| Compound | Symmetry | Case | Functional | Remark | net p-electron spin within the atom's projector augmented-wave sphere [electrons] |
|---|---|---|---|---|---|
| α-quartz SiO2 | P3221 | interstitial F, charge 0, spin 1/2, about C1 symmetry, nucleus: O with 2 Si at 1.60 to 1.62 Å, 2.57 Å from the atom with the most spin | hybrid DFT (HSE06) | - | 0.029 |
| baddeleyite-type HfO2 | - | substitutional Co on the Hf site (CoHf), charge +1, spin 1, about C1 symmetry, nucleus: O with 1 Co at 1.97 Å and 2 Hf at 2.36 to 2.37 Å, 1.97 Å from the atom with the most spin | hybrid DFT (HSE06) | a lower, rearranged state exists; the ground state is unsure | 0.700 |